First-principles data

1. amorphous HfO$_2$ surface at a coverage of 6.7 OH per nm², surface Hf atom (bonded to 5 O, and to F of the adsorbate; 1.3 Å below the adsorbate-free surface's top heavy atom) beside reacted F2 (split into 2 × F (on Hf)), coverage 0.84 per nm²: r²SCAN ΔSCF on r²SCAN+rVV10 geometries (remark: its lab check passed, but had no case like this; one small patch, and a learned potential made the glass; its calibration, in a metal, may not carry over; other products may be lower; less sure for a transition metal in a compound) Hf 4f7/2 core-level binding energy (CLBE, from the surface's pre-adsorption vacuum level, aligned to one measured peak) 21.39 eV